formula & space group & case & functional & remark & result \\
\hline
beta-trisilicon tetranitride & P63/m & sulfur dopant on a nitrogen site, N sublattice position coordinated by 3 Si atoms, mean separation 1.74 Å, total spin magnetization 1 μB (charge state -2), 0 μB (charge state -3), metastable state of the -3 defect & HSE06 & it has rearranged away from the named sites; one charge is never the lowest (negative U); such values missed their lab check & lattice relaxation energy in charge state -2, starting from the relaxed structure of charge state -3 1.06 eV; HR factor, q = -2, starting at the q = -3 geometry 30; ħω_eff, charge state q = -2, along the -2/-3 configuration coordinate 30 meV; lattice relaxation energy in charge state -3, starting from the relaxed structure of charge state -2 1.02 eV; HR factor, q = -3, starting at the q = -2 geometry 22; ħω_eff, charge state q = -3, along the -2/-3 configuration coordinate 39 meV \\
β-gallium sesquioxide & C2/m & silver dopant on a gallium site, on Ga bonded to 6 O at 2.00 Å on average, magnetization 1 μB per cell at charge -1 and 0 μB per cell at charge -2 & HSE06 & such values missed their lab check & lattice relaxation energy in charge state -1, starting from the relaxed structure of charge state -2 1.29 eV; HR factor, q = -1, starting at the q = -2 geometry 42; ħω_eff, charge state q = -1, along the -1/-2 configuration coordinate 26 meV; lattice relaxation energy in charge state -2, starting from the relaxed structure of charge state -1 1.29 eV; HR factor, q = -2, starting at the q = -1 geometry 46; ħω_eff, charge state q = -2, along the -1/-2 configuration coordinate 23 meV \\
α-quartz SiO2 & P3221 & Y on Si's site, net spin 1 μB at charge 0 and 0 μB at charge -1 & HISS & it has rearranged away from the named sites; such values missed their lab check & lattice relaxation energy in charge state 0, starting from the relaxed structure of charge state -1 1.52 eV; lattice relaxation energy in charge state -1, starting from the relaxed structure of charge state 0 2.99 eV \\
baddeleyite (zirconium(IV) oxide) & - & lithium dopant on a zirconium site, spin magnetic moments of 0 and 1 μB in charge states -1 and -2, respectively & r2SCAN & one charge is never the lowest (negative U); from an extrapolated curve; such values missed their lab check & lattice relaxation energy in charge state -1, starting from the relaxed structure of charge state -2 2.91 eV; lattice relaxation energy in charge state -2, starting from the relaxed structure of charge state -1 3.66 eV \\
diamond cubic Si & Fd-3m & B on Si's site next to In on Si's site, net spin 1 μB at charge -1 and 0 μB at charge -2 & r2SCAN & the pair isn't bound at some charges; such values missed their lab check & lattice relaxation energy in charge state -1, starting from the relaxed structure of charge state -2 0.07 eV; HR factor, q = -1, starting at the q = -2 geometry 3.1; ħω_eff, charge state q = -1, along the -1/-2 configuration coordinate 24 meV; lattice relaxation energy in charge state -2, starting from the relaxed structure of charge state -1 0.13 eV; HR factor, q = -2, starting at the q = -1 geometry 4.5; ħω_eff, charge state q = -2, along the -1/-2 configuration coordinate 29 meV \\
monoclinic HfO2 & P21/c & interstitial B, net spin 0 μB at charge +3 and 1 μB at charge +2, in a metastable form at charge +3 & DD-r2SCAN & one charge is never the lowest (negative U); from an extrapolated curve; such values missed their lab check & lattice relaxation energy in charge state +2, starting from the relaxed structure of charge state +3 1.80 eV; HR factor, q = +2, starting at the q = +3 geometry 37 \\
α-aluminum(III) oxide & R-3c & calcium dopant on an aluminum site, spin magnetic moments of 3 and 2 μB in charge states +2 and +1, respectively & HISS & the spin is unsure; from an extrapolated curve; such values missed their lab check & lattice relaxation energy in charge state +2, starting from the relaxed structure of charge state +1 1.48 eV; HR factor, q = +2, starting at the q = +1 geometry 23 \\
zinc-blende SiGe & - & platinum dopant on a silicon site, ordered-alloy cell, N↑ − N↓ equivalent to 1 μB with defect charge +1 and 2 μB with defect charge 0 & HSE06 & the same atoms are lower as another defect; the spin is unsure; such values missed their lab check & lattice relaxation energy in charge state +1, starting from the relaxed structure of charge state 0 0.10 eV; HR factor, q = +1, starting at the q = 0 geometry 7.2; ħω_eff, charge state q = +1, along the +1/0 configuration coordinate 14 meV; lattice relaxation energy in charge state 0, starting from the relaxed structure of charge state +1 0.11 eV; HR factor, q = 0, starting at the q = +1 geometry 7.8; ħω_eff, charge state q = 0, along the +1/0 configuration coordinate 14 meV \\
InGaZnO4 (indium gallium zinc oxide) & P2/m & interstitial nitrogen atom, ordered-cation model, N↑ − N↓ equivalent to 0 μB at q = +3 and 1 μB at q = +2 & r2SCAN & a lower electronic state was found; an unsure charge correction; such values missed their lab check & lattice relaxation energy in charge state +3, starting from the relaxed structure of charge state +2 0.96 eV; HR factor, q = +3, starting at the q = +2 geometry 29; ħω_eff, charge state q = +3, along the +3/+2 configuration coordinate 28 meV; lattice relaxation energy in charge state +2, starting from the relaxed structure of charge state +3 1.28 eV; HR factor, q = +2, starting at the q = +3 geometry 38; ħω_eff, charge state q = +2, along the +3/+2 configuration coordinate 29 meV \\
4H-SiC & P63mc & Hg on Si's site, on the hexagonal site of Si, net spin 3 μB at charge +1 and 2 μB at charge 0 & DD-r2SCAN & such values missed their lab check & lattice relaxation energy in charge state +1, starting from the relaxed structure of charge state 0 0.27 eV; HR factor, q = +1, starting at the q = 0 geometry 6.0; ħω_eff, charge state q = +1, along the +1/0 configuration coordinate 35 meV; lattice relaxation energy in charge state 0, starting from the relaxed structure of charge state +1 0.29 eV; HR factor, q = 0, starting at the q = +1 geometry 6.1; ħω_eff, charge state q = 0, along the +1/0 configuration coordinate 38 meV \\
wurtzite GaN & P63mc & interstitial O, net spin 1 μB at charge -1 and 0 μB at charge -2, in a metastable form at charge -1 & DD-r2SCAN & one charge is never the lowest (negative U); such values missed their lab check & lattice relaxation energy in charge state -1, starting from the relaxed structure of charge state -2 0.80 eV; HR factor, q = -1, starting at the q = -2 geometry 24; ħω_eff, charge state q = -1, along the -1/-2 configuration coordinate 30 meV; lattice relaxation energy in charge state -2, starting from the relaxed structure of charge state -1 1.14 eV; HR factor, q = -2, starting at the q = -1 geometry 31; ħω_eff, charge state q = -2, along the -1/-2 configuration coordinate 33 meV \\
zinc-blende GaAs & F-43m & Ni on Ga's site, net spin 2 μB at charge -1 and 1 μB at charge -2 & HISS & such values missed their lab check & lattice relaxation energy in charge state -1, starting from the relaxed structure of charge state -2 0.14 eV; HR factor, q = -1, starting at the q = -2 geometry 8.6; ħω_eff, charge state q = -1, along the -1/-2 configuration coordinate 16 meV; lattice relaxation energy in charge state -2, starting from the relaxed structure of charge state -1 0.13 eV; HR factor, q = -2, starting at the q = -1 geometry 8.1; ħω_eff, charge state q = -2, along the -1/-2 configuration coordinate 15 meV \\